First-principles data

the second intermediate along the reaction coordinate for Ti–O cleavage by HF2⁻ in water (TiO2 modeled as a Ti(OH)3-OTi(OH)3 cluster) (1 further explicit water, etchant at 1 mol/L, a path on which the metal first binds the new group; at this point: with the bond whole and a new group other than water on the metal) was studied in B3LYP-D4/C-PCM, where its Ti-O distance (bond to the leaving group) equals 1.931 Å.